Calculated properties

1. S1 Se2 Si1 Sn2 Te1 (space group Cm): PET-OMat-S (machine-learned potential) E_form -0.36 eV atom⁻¹
2. Ga1 In3 Mg2 O8 (space group R3m): BEEF-vdW (remark: doubtful: it includes the strain energy of another functional's geometry) E_form -1.95 eV atom⁻¹